Relaxed structures from a DFT study of Sn on Hf's site next to Sn on Hf's site in HfO2 (P21/c)

They can include metastable forms and reference structures, such as a clean host or a free molecule. Learned potentials proposed many of the starting structures, and made any amorphous part.

A periodic cell (Hf46O96Sn2, charge -2), relaxed in r2SCAN:
144
Lattice="-4.2421 10.3633 -5.2226 4.2421 10.3633 5.2226 11.0983 -5.1817 -5.2226" pbc="T T T"
Hf 7.742 7.572 -8.92
O 6.057 6.568 -8.115
O 6.506 3.742 -7.937
O 6.665 9.142 -7.734
O 8.418 1.73 -7.049
O 3.355 6.919 -7.012
O 8.5 7.086 -7.045
Hf 5.067 2.811 -6.755
Hf 5.135 7.943 -6.741
Hf -0.022 7.992 -6.742
Hf 7.288 0.196 -6.323
Sn 7.512 5.314 -6.319
Hf 2.188 5.396 -6.314
Hf 2.208 10.563 -6.296
Hf 7.317 10.592 -6.322
O 9.075 9.565 -6.065
O 9.043 -0.854 -6.04
O 3.887 4.327 -6.042
O 9.387 4.286 -5.993
O -1.167 9.527 -6.05
O 3.929 9.481 -6.03
O 10.881 -3.837 -5.388
O 5.719 1.254 -5.359
O 10.873 1.417 -5.359
O 0.608 6.523 -5.338
O 10.881 6.561 -5.31
O 0.629 11.694 -5.326
O 5.727 11.694 -5.345
O 10.845 11.718 -5.338
O 5.585 6.618 -5.198
O 1.119 9.027 -5.091
O 6.284 9.055 -5.125
O 6.058 3.685 -5.034
O 8.046 0.873 -4.431
O 2.881 6.002 -4.388
O -2.184 11.218 -4.4
O 2.937 11.201 -4.398
O 8.046 11.243 -4.412
O 8.128 6.062 -4.299
Hf 4.677 10.123 -4.152
Hf 9.755 -0.21 -4.125
Hf 9.832 4.934 -4.084
Hf 4.67 4.97 -4.146
Hf -0.471 10.145 -4.126
Hf 9.754 10.13 -4.135
Hf 9.763 15.337 -4.138
Hf 6.858 2.351 -3.696
Hf 12.019 2.403 -3.689
Hf 6.866 7.518 -3.708
Hf 1.777 7.551 -3.704
Hf 11.998 7.561 -3.698
Hf 1.759 12.716 -3.692
Hf 6.853 12.74 -3.703
Hf 11.92 12.737 -3.745
O -1.655 8.613 -3.471
O -1.589 13.831 -3.474
O 8.552 -1.668 -3.413
O 8.59 3.441 -3.421
O 3.474 3.459 -3.404
O 3.49 8.619 -3.431
O 8.592 8.643 -3.418
O 3.483 13.787 -3.443
O 8.452 13.903 -3.408
O 5.293 1.25 -2.72
O 10.419 1.272 -2.735
O 0.178 6.413 -2.73
O 5.295 6.416 -2.666
O 10.455 6.439 -2.693
O 10.391 11.548 -2.727
O 0.187 11.594 -2.715
O 5.284 11.604 -2.729
O 5.291 16.802 -2.721
O 5.786 -1.252 -2.489
O 0.697 3.931 -2.498
O 5.801 3.922 -2.47
O 0.67 9.055 -2.467
O 5.794 9.1 -2.511
O 10.918 9.072 -2.493
O 0.709 14.297 -2.504
O 5.755 14.289 -2.491
O 10.896 3.916 -2.444
O 2.506 1.746 -1.789
O 7.605 1.714 -1.778
O 12.734 1.762 -1.783
O 2.495 6.919 -1.794
O 7.591 6.926 -1.762
O 12.752 6.906 -1.797
O 2.484 12.087 -1.794
O 7.594 12.08 -1.803
O 2.49 17.293 -1.783
Sn -0.913 7.875 -1.636
Hf -0.878 2.817 -1.526
Hf 4.232 2.815 -1.52
Hf 9.321 2.805 -1.517
Hf 4.231 7.988 -1.524
Hf 9.326 7.977 -1.523
Hf 4.209 13.149 -1.53
Hf -0.875 13.191 -1.532
Hf 1.333 0.227 -1.105
Hf 1.345 5.401 -1.08
Hf 6.428 5.397 -1.077
Hf 11.548 5.413 -1.072
Hf 1.297 10.55 -1.051
Hf 6.438 10.569 -1.099
Hf 1.325 15.763 -1.082
O 3.07 4.346 -0.824
O 8.153 4.323 -0.813
O 13.272 4.325 -0.812
O 3.077 9.521 -0.829
O 8.158 9.493 -0.813
O 3.053 14.684 -0.837
O 4.86 6.53 -0.092
O 9.95 6.508 -0.106
O 4.886 11.694 -0.127
O 0.273 19.414 0.043
O 5.359 3.842 0.122
O 10.444 3.846 0.118
O 0.244 3.882 0.112
O 5.377 9.024 0.099
O 10.468 9.003 0.111
O 0.26 14.239 0.124
O 5.346 14.197 0.108
O 0.476 9.14 0.3
O 2.061 6.044 0.818
O 7.156 6.022 0.843
O 12.263 6.064 0.801
O 7.176 11.216 0.818
O 2.124 11.276 0.809
O 2.06 16.381 0.807
Hf 3.802 4.974 1.093
Hf 8.891 4.961 1.095
Hf 8.903 10.145 1.081
Hf 3.807 10.162 1.071
Hf 3.781 15.318 1.067
Hf 6.003 7.562 1.526
Hf 11.117 7.561 1.537
Hf 6.019 12.748 1.522
O 2.678 8.629 1.804
O 7.737 8.616 1.787
O 2.626 13.823 1.797
O 4.435 6.442 2.512
O 4.451 11.629 2.478
O 4.963 9.124 2.7
Hf 3.369 8.011 3.693

A periodic cell (Hf46O96Sn2, charge +1, net moment 1 μB), relaxed in HSEsol:
144
Lattice="-4.2175 10.3054 -5.1754 4.2175 10.3054 5.1754 11.0328 -5.1527 -5.1754" pbc="T T T"
Sn 7.638 7.607 -8.781
O 6.098 6.483 -7.945
O 6.624 9.078 -7.653
O 6.619 3.979 -7.643
O 8.437 1.737 -6.97
O 8.435 6.792 -7.036
O 3.336 6.881 -6.948
Hf 5.058 2.799 -6.688
Hf -0.028 7.94 -6.693
Hf 5.049 7.936 -6.684
Hf 7.264 0.225 -6.257
Hf 2.178 5.364 -6.254
Hf 2.196 10.523 -6.261
Sn 7.295 5.323 -6.211
Hf 7.263 10.524 -6.237
O 8.995 -0.835 -5.993
O 3.895 4.293 -5.976
O 9.001 4.28 -5.955
O 8.97 9.418 -5.982
O -1.185 9.453 -5.953
O 3.907 9.468 -5.988
O 10.827 -3.849 -5.307
O 5.701 1.337 -5.279
O 10.79 1.325 -5.279
O 5.733 6.443 -5.324
O 0.627 6.478 -5.278
O 10.791 6.481 -5.278
O 0.617 11.622 -5.272
O 5.708 11.634 -5.269
O 10.787 11.639 -5.28
O 6.209 3.825 -5.076
O 1.132 8.962 -5.071
O 6.18 8.965 -5.07
O 7.992 0.868 -4.375
O 2.921 5.988 -4.364
O 8.026 6.027 -4.378
O 2.9 11.145 -4.355
O -2.108 11.249 -4.404
O 7.999 11.154 -4.362
Hf 9.69 -0.199 -4.097
Hf 4.633 4.929 -4.098
Hf 9.737 4.936 -4.079
Hf -0.343 10.051 -4.091
Hf 4.632 10.093 -4.092
Hf 9.718 10.093 -4.099
Hf 9.707 15.273 -4.107
Hf 6.836 2.371 -3.659
Hf 11.911 2.355 -3.663
Hf 1.77 7.489 -3.661
Hf 6.842 7.521 -3.668
Hf 11.918 7.52 -3.662
Hf 1.759 12.671 -3.658
Hf 6.837 12.671 -3.659
Hf 11.916 12.68 -3.666
O 8.534 -1.704 -3.39
O 3.467 3.412 -3.383
O 8.551 3.44 -3.383
O 3.478 8.566 -3.403
O 8.553 8.59 -3.388
O -1.651 8.683 -3.379
O -1.617 13.7 -3.405
O 3.47 13.733 -3.395
O 8.573 13.727 -3.407
O 5.275 1.255 -2.686
O 10.348 1.252 -2.685
O 0.186 6.404 -2.694
O 5.278 6.405 -2.713
O 10.36 6.407 -2.685
O 0.207 11.532 -2.688
O 5.272 11.558 -2.688
O 10.365 11.577 -2.697
O 5.267 16.71 -2.691
O 5.75 -1.243 -2.482
O 0.673 3.901 -2.471
O 5.757 3.907 -2.484
O 10.852 3.902 -2.48
O 0.695 9.038 -2.489
O 5.762 9.063 -2.483
O 10.843 9.07 -2.485
O 0.646 14.196 -2.48
O 5.762 14.212 -2.482
O 7.565 1.732 -1.772
O 12.643 1.72 -1.773
O 2.484 6.866 -1.774
O 7.563 6.883 -1.778
O 12.645 6.885 -1.774
O 2.476 12.042 -1.765
O 7.562 12.037 -1.772
O 2.473 17.186 -1.782
O 2.471 1.715 -1.707
Hf -0.889 2.782 -1.508
Hf 4.209 2.79 -1.5
Hf 9.286 2.793 -1.504
Hf -0.88 7.944 -1.507
Hf 4.21 7.938 -1.517
Hf 9.281 7.952 -1.506
Hf -0.879 13.075 -1.504
Hf 4.199 13.097 -1.507
Hf 1.281 0.17 -1.135
Hf 1.318 5.364 -1.073
Hf 6.407 5.367 -1.081
Hf 11.479 5.371 -1.075
Hf 1.324 10.519 -1.072
Hf 6.397 10.522 -1.072
Hf 1.311 15.674 -1.079
O 3.034 4.299 -0.808
O 8.123 4.305 -0.807
O 13.214 4.316 -0.823
O 3.04 9.454 -0.822
O 8.117 9.463 -0.802
O 3.034 14.617 -0.809
O 4.838 6.469 -0.111
O 9.917 6.487 -0.102
O 4.838 11.635 -0.103
O 0.222 3.8 0.125
O 5.327 3.816 0.104
O 10.415 3.827 0.106
O 0.244 8.974 0.103
O 5.325 8.97 0.098
O 10.412 8.988 0.102
O 0.243 14.133 0.103
O 5.323 14.127 0.114
O 0.259 19.298 0.107
O 2.034 5.982 0.821
O 7.129 5.998 0.809
O 12.201 6.009 0.808
O 2.041 11.148 0.814
O 7.116 11.154 0.837
O 2.054 16.343 0.804
Hf 3.76 4.933 1.072
Hf 8.853 4.941 1.077
Hf 3.759 10.082 1.06
Hf 8.847 10.099 1.08
Hf 3.761 15.248 1.078
Hf 5.967 7.504 1.501
Hf 11.04 7.525 1.511
Hf 5.957 12.677 1.514
O 2.603 8.563 1.767
O 7.678 8.584 1.782
O 2.606 13.731 1.774
O 4.405 6.392 2.48
O 4.412 11.542 2.47
O 4.882 9.041 2.675
Hf 3.318 7.935 3.661

A periodic cell (Hf46O96Sn2), relaxed in HSEsol:
144
Lattice="-4.2175 10.3054 -5.1754 4.2175 10.3054 5.1754 11.0328 -5.1527 -5.1754" pbc="T T T"
Sn 7.713 7.535 -8.795
O 6.125 6.467 -7.941
O 6.638 9.067 -7.663
O 6.628 3.97 -7.642
O 3.347 6.878 -6.953
O 8.426 1.735 -6.948
O 8.419 6.859 -6.943
Hf 5.065 2.8 -6.689
Hf 5.069 7.936 -6.697
Hf -0.027 7.951 -6.68
Hf 2.179 5.371 -6.251
Hf 7.272 0.218 -6.248
Sn 7.301 5.332 -6.217
Hf 2.182 10.516 -6.246
Hf 7.271 10.517 -6.247
O 9.006 -0.839 -5.992
O 3.898 4.3 -5.983
O 9.014 4.296 -5.975
O -1.19 9.464 -5.975
O 3.905 9.458 -5.989
O 8.989 9.45 -5.976
O 10.758 -3.864 -5.341
O 5.707 1.333 -5.278
O 10.796 1.309 -5.279
O 5.736 6.448 -5.324
O 0.622 6.485 -5.276
O 10.793 6.474 -5.269
O 0.621 11.635 -5.275
O 5.712 11.63 -5.276
O 10.788 11.627 -5.28
O 6.21 3.823 -5.079
O 1.098 8.984 -5.065
O 6.187 8.963 -5.074
O 7.997 0.847 -4.361
O 2.919 6.01 -4.367
O 7.995 11.147 -4.355
O -2.2 11.173 -4.377
O 2.91 11.151 -4.358
O 8.008 5.992 -4.348
Hf 9.716 -0.222 -4.096
Hf 4.632 4.938 -4.104
Hf 9.737 4.93 -4.079
Hf -0.473 10.107 -4.095
Hf 4.633 10.09 -4.1
Hf 9.721 10.096 -4.095
Hf 9.723 15.27 -4.113
Hf 6.839 2.361 -3.66
Hf 11.919 2.351 -3.661
Hf 1.745 7.52 -3.664
Hf 6.845 7.515 -3.67
Hf 11.919 7.513 -3.661
Hf 1.748 12.666 -3.662
Hf 6.842 12.672 -3.662
Hf 11.921 12.673 -3.666
O 8.54 -1.716 -3.395
O 3.474 3.427 -3.402
O 8.56 3.418 -3.394
O -1.614 8.58 -3.394
O 3.469 8.577 -3.4
O 8.561 8.575 -3.398
O -1.602 13.725 -3.379
O 3.469 13.728 -3.4
O 8.577 13.724 -3.406
O 5.275 1.247 -2.69
O 10.354 1.245 -2.688
O 0.19 6.398 -2.692
O 5.276 6.406 -2.712
O 10.353 6.4 -2.684
O 0.19 11.552 -2.684
O 5.276 11.556 -2.695
O 10.363 11.572 -2.691
O 5.267 16.708 -2.686
O 5.754 -1.248 -2.479
O 0.674 3.904 -2.479
O 5.759 3.905 -2.486
O 10.849 3.899 -2.478
O 0.675 9.056 -2.482
O 5.761 9.059 -2.488
O 10.845 9.066 -2.481
O 0.667 14.203 -2.476
O 5.762 14.212 -2.484
O 2.482 1.725 -1.79
O 7.559 1.73 -1.768
O 12.647 1.722 -1.772
O 2.479 6.872 -1.776
O 7.558 6.888 -1.772
O 12.632 6.888 -1.773
O 2.476 12.034 -1.77
O 7.564 12.04 -1.774
O 2.473 17.192 -1.772
Hf -0.885 2.774 -1.513
Hf 4.2 2.786 -1.512
Hf 9.283 2.785 -1.506
Hf -0.878 7.934 -1.512
Hf 4.202 7.941 -1.517
Hf 9.284 7.946 -1.507
Hf -0.877 13.085 -1.489
Hf 4.199 13.096 -1.513
Hf 1.304 0.225 -1.089
Hf 1.323 5.358 -1.075
Hf 6.402 5.366 -1.079
Hf 11.48 5.365 -1.071
Hf 1.318 10.514 -1.077
Hf 6.401 10.521 -1.082
Hf 1.315 15.673 -1.078
O 3.038 4.296 -0.807
O 8.124 4.308 -0.813
O 13.197 4.302 -0.821
O 3.039 9.454 -0.817
O 8.124 9.462 -0.814
O 3.039 14.616 -0.815
O 4.839 6.478 -0.111
O 9.914 6.484 -0.099
O 4.841 11.633 -0.112
O 0.245 3.767 0.126
O 5.33 3.823 0.105
O 10.408 3.823 0.107
O 0.244 8.964 0.108
O 5.328 8.975 0.098
O 10.412 8.98 0.105
O 0.246 14.126 0.108
O 5.324 14.133 0.105
O 0.238 19.271 0.105
O 2.044 5.988 0.816
O 7.125 5.998 0.814
O 12.197 5.997 0.813
O 2.041 11.143 0.818
O 7.13 11.155 0.806
O 2.043 16.311 0.815
Hf 3.766 4.931 1.079
Hf 8.848 4.94 1.079
Hf 3.766 10.085 1.072
Hf 8.85 10.094 1.076
Hf 3.764 15.242 1.079
Hf 5.965 7.515 1.509
Hf 11.044 7.516 1.515
Hf 5.969 12.668 1.504
O 2.607 8.566 1.77
O 7.684 8.581 1.778
O 2.606 13.723 1.766
O 4.408 6.396 2.481
O 4.41 11.556 2.461
O 4.888 9.056 2.687
Hf 3.332 7.944 3.667

A periodic cell (Hf46O96Sn2, charge -2), relaxed in HSEsol:
144
Lattice="-4.2175 10.3054 -5.1754 4.2175 10.3054 5.1754 11.0328 -5.1527 -5.1754" pbc="T T T"
Hf 7.694 7.531 -8.838
O 6.021 6.533 -8.036
O 6.466 3.721 -7.872
O 6.623 9.093 -7.674
O 8.368 1.734 -6.974
O 8.437 7.059 -6.969
O 3.327 6.892 -6.941
Hf 5.039 2.794 -6.697
Hf -0.021 7.945 -6.683
Hf 5.104 7.899 -6.683
Hf 7.246 0.195 -6.263
Sn 7.471 5.286 -6.26
Hf 2.174 5.364 -6.254
Hf 7.273 10.531 -6.263
Hf 2.191 10.504 -6.238
O 8.998 -0.837 -5.994
O 3.868 4.311 -5.993
O 9.351 4.276 -5.954
O 3.91 9.44 -5.983
O -1.153 9.485 -6.002
O 9.03 9.523 -6.018
O 10.819 -3.815 -5.331
O 5.688 1.249 -5.302
O 10.807 1.414 -5.307
O 0.606 6.487 -5.282
O 10.817 6.524 -5.253
O 0.626 11.629 -5.27
O 5.695 11.63 -5.29
O 10.783 11.65 -5.284
O 5.558 6.58 -5.149
O 1.11 8.975 -5.053
O 6.243 9.002 -5.086
O 6.018 3.663 -4.995
O 7.992 0.858 -4.383
O -2.179 11.142 -4.351
O 2.912 11.129 -4.351
O 7.992 11.169 -4.365
O 2.858 5.958 -4.341
O 8.077 6.017 -4.253
Hf 9.7 -0.206 -4.092
Hf 4.643 4.943 -4.112
Hf -0.467 10.089 -4.089
Hf 4.649 10.069 -4.116
Hf 9.7 10.077 -4.099
Hf 9.708 15.253 -4.102
Hf 9.778 4.909 -4.05
Hf 6.815 2.341 -3.661
Hf 11.947 2.391 -3.652
Hf 1.764 7.51 -3.669
Hf 6.825 7.479 -3.674
Hf 11.927 7.521 -3.662
Hf 1.747 12.648 -3.657
Hf 6.81 12.67 -3.667
Hf 11.853 12.666 -3.708
O -1.571 13.736 -3.45
O 8.507 -1.667 -3.389
O 3.459 3.429 -3.379
O 8.547 3.412 -3.4
O -1.634 8.549 -3.449
O 3.474 8.561 -3.406
O 8.548 8.585 -3.394
O 3.469 13.7 -3.419
O 8.407 13.817 -3.383
O 5.263 1.242 -2.687
O 10.36 1.264 -2.703
O 0.177 6.378 -2.697
O 10.396 6.402 -2.661
O 0.187 11.528 -2.682
O 5.254 11.538 -2.696
O 10.335 11.486 -2.694
O 5.26 16.707 -2.689
O 5.267 6.381 -2.638
O 5.749 -1.244 -2.475
O 0.69 3.911 -2.484
O 5.764 3.902 -2.455
O 0.662 9.002 -2.451
O 5.758 9.05 -2.497
O 10.851 9.025 -2.479
O 0.701 14.217 -2.489
O 5.72 14.21 -2.477
O 10.832 3.894 -2.429
O 2.482 1.748 -1.765
O 7.552 1.717 -1.755
O 12.652 1.763 -1.758
O 2.474 6.891 -1.771
O 12.67 6.879 -1.772
O 2.461 12.031 -1.769
O 7.542 12.022 -1.781
O 2.467 17.208 -1.758
O 7.539 6.899 -1.739
Sn -0.907 7.833 -1.62
Hf -0.871 2.798 -1.515
Hf 4.207 2.798 -1.507
Hf 9.267 2.788 -1.506
Hf 4.207 7.941 -1.513
Hf 9.273 7.931 -1.512
Hf -0.869 13.114 -1.519
Hf 4.185 13.074 -1.518
Hf 1.324 0.223 -1.092
Hf 1.334 5.37 -1.07
Hf 6.389 5.365 -1.066
Hf 11.479 5.379 -1.058
Hf 6.399 10.508 -1.087
Hf 1.315 15.672 -1.071
Hf 1.288 10.489 -1.041
O 3.057 4.333 -0.824
O 8.112 4.311 -0.813
O 13.202 4.312 -0.814
O 8.116 9.45 -0.812
O 3.066 9.479 -0.83
O 3.042 14.614 -0.837
O 4.833 6.493 -0.085
O 9.894 6.473 -0.097
O 4.859 11.63 -0.117
O 0.269 19.302 0.037
O 5.325 3.82 0.113
O 10.381 3.824 0.11
O 0.24 3.859 0.102
O 5.343 8.972 0.091
O 10.405 8.953 0.102
O 5.312 14.117 0.099
O 0.256 14.156 0.114
O 0.474 9.086 0.293
O 2.037 5.995 0.819
O 7.106 5.977 0.843
O 12.185 6.018 0.802
O 7.126 11.142 0.818
O 2.104 11.202 0.808
O 2.04 16.275 0.81
Hf 3.779 4.947 1.081
Hf 8.84 4.935 1.084
Hf 3.784 10.105 1.059
Hf 8.852 10.089 1.07
Hf 3.761 15.235 1.057
Hf 5.966 7.521 1.514
Hf 11.05 7.52 1.525
Hf 5.982 12.677 1.51
O 2.67 8.566 1.778
O 7.697 8.556 1.765
O 2.618 13.733 1.773
O 4.411 6.404 2.496
O 4.426 11.563 2.464
O 4.93 9.074 2.669
Hf 3.351 7.963 3.658
